In4Sn (C2/m) was studied in LDA, where its density of electronic states g(E) within roughly 0.2 eV on either side of the Fermi level equals 0.453 states/eV per atom.